DFT results

## TaPtSi [Pnma]
r²SCAN results
net magnetic moment μ: 0.00 Bohr magnetons per atom

## BaLaCuS3 [Pnma]
r²SCAN results
net magnetic moment μ: 0.00 Bohr magnetons per atom

## Sn4GeO5 [P4/n]
r²SCAN results
net magnetic moment μ: 0.00 Bohr magnetons per atom

## RaBe2As2 [P-3m1]
r²SCAN results
net magnetic moment μ: 0.00 Bohr magnetons per atom

## Mg8Hg7RhSe8S8 [R3m]
r2SCAN+rVV10 results
net magnetic moment μ: 0.00 Bohr magnetons per atom

## Lu2Hf2O7 [Ama2]
HSE results
net magnetic moment μ: 0.00 Bohr magnetons per atom

## Na2CuSbS4 [I-4]
r²SCAN results
net magnetic moment μ: 0.00 Bohr magnetons per atom

## SrBiO2Cl [Cmcm]
r2SCAN+rVV10 results
net magnetic moment μ: 0.00 Bohr magnetons per atom

## LiBiO3 (lithium bismuthate) [R-3]
HSE results
net magnetic moment μ: 0.00 Bohr magnetons per atom

## Ga38As33 [P-4m2]
r2SCAN+rVV10 results
net magnetic moment μ: 0.00 Bohr magnetons per atom

## RaPd5 [P6/mmm]
GGA-PBEsol results
net magnetic moment μ: 0.00 Bohr magnetons per atom

## Cu17S8 [P2]
r²SCAN results
net magnetic moment μ: 0.00 Bohr magnetons per atom